Calculations on Si at the Σ11 (113)[11̄0] symmetric tilt grain boundary in bcc Mo (solute concentration at the boundary of 1 atom/0.99 nm²) with GGA-PBEsol (remark: only its sign in r2SCAN was checked against measurements) yield a Rice-Wang change in work of separation per solute atom, solute left in its as-cleaved position (negative if embrittling) of -0.25 eV. With RPBE//r²SCAN+rVV10, we obtain for the reaction Zr* + 4 F* + C2H6(g) → ZrF3(C2H5)(g) + HF(g) at the added Zr atom (originally bonded to 6 F) on β-ZrF₄(100) with one added ZrF₄ unit (1.54 nm² slab cell) (remark: r2SCAN+rVV10 missed its lab check on which materials etch) an overall reaction energy per atom removed of 2.22 eV. Calculations on a surface Si atom (bonded to O and 2 Si, and to O of the adsorbate; 1.4 Å below the adsorbate-free surface's top heavy atom) beside reacted MeSO3H (split into CH4O2S (with no bond to the surface) and O (on Si)) on OH/H-terminated Si(100)-(2×1) (one of each per dimer, all OH on the same side of the dimer row) (at a coverage of 0.85/nm²) with r²SCAN+rVV10 (remark: other products may be lower) yield a silicon–oxygen bond length of 1.65 Å, a minimum bond distance r_min(Si–Si) of 2.35 Å, an upper end of the Si–Si bond-length range of 2.37 Å and a d(Si–O_ads) of 1.65 Å. With GGA-PBEsol, we obtain for the band of the Si-O stretch of O bonded to Hf and Si (the lower in wavenumber of 2 such; one mode per cell) at the reacting site after the step O-H* + O-Hf(C5H5)(NMe2)2* → (O)2Hf(C5H5)(NMe2)* + HNMe2 (earlier: HfCp(NMe2)3 binds at O-H and loses NMe2 as HNMe2) on amorphous SiO₂ surface carrying 4.1 × 10¹⁴ OH/cm² (1.5 nm² per periodic cell) (remark: not checked against measurements; one small patch, and a learned potential made the glass; the product may have lower forms) an I_IR per cell (E ⊥ surface) of 1.0 km/mol. Calculations on the gas-phase dissociative ionization e⁻ + SiCpMe2 → SiMe2⁺ + Cp + 2 e⁻ with r²SCAN-D4//ωB97X-D3(BJ) (remark: not checked against measurements) yield a thermochemical threshold at 0 K of 9.65 eV. With HSE06, we obtain for a substitutional P impurity at the N site (P(N)) in wurtzite AlN [P6₃mc] (q = +3, S = 1/2, approximately C1 symmetry) (remark: a lower, rearranged state exists) an integrated spin density summed over all Al sites of 0.14 electrons, an integrated spin density summed over all N sites of 0.33 electrons and an integrated spin density summed over all P sites of 0.53 electrons. Calculations on the reaction RuO4 → RuO3* + O* at a full inhibitor layer of butylphosphonic acid (bound by BuPO3H2 → PC4H10O3* + ½ H2; 5.6 per nm²), less one molecule per cell, on bare TiN(100) surface (1.78 nm² surface unit cell, gas-phase pressure of 10 Pa) with transition-state theory on r²SCAN+rVV10 (remark: not checked against measurements; a surface atom is drawn up, over an unknown barrier; from a constrained structure, not a true saddle; its electronic state is in doubt; with estimated vibrations) yield a log10(k_−1/s⁻¹) for the reverse step at 250 °C of 5.9 and a log10 of the reaction probability at 250 °C of 0.0. Calculations on a complex of a Ga vacancy defect and a substitutional O impurity at the N site (v(Ga)–O(N)) in alpha-GaN (q = 0, S = 1, approx. Cs point group) with HSE06 (remark: the ground state is unsure) yield an integrated spin density summed over all Ga sites of -0.03 electrons, an integrated spin density summed over all N sites of 2.02 electrons and an integrated spin density summed over all O sites of 0.00 electrons. Calculations on the gas-phase DEA reaction OsO₃F + e⁻ → OsO₂F⁻ + O with r²SCAN-D4//ωB97X-D3(BJ) (remark: not checked against measurements) yield a thermochemical threshold at 0 K of 2.03 eV. Calculations on an ordered monolayer of the phosphonic acid C4H11O3P (R-PO(OH)2 → RPO3H* + ½ H2, R = butyl) on clean copper (111) surface (1-molecule cell, 4.55 molecules/nm²) with rev-vdW-DF2 (remark: this kind of calculation missed its lab check) yield a film thickness from the topmost atom of the uncoated substrate to the topmost atom of the monolayer, ignoring hydrogen of 7.8 Å. Calculations on the IrOCl₂ + O channel of gas-phase IrO₂Cl₂ dissociation with B2GP-PLYP-D3(BJ)//ωB97X-D3(BJ) (remark: not checked against measurements; spin-contaminated) yield a ΔE_diss(0 K) of 3.07 eV. Calculations on a free pair of neutral argon and chromium atoms (head-on impact, CM-frame energies, lowest electronic state obtained) with scalar-relativistic PBE0 (remark: not checked against measurements) yield a r_min at 1000 eV of 0.4777 Å and a r_min at 3000 eV of 0.3176 Å.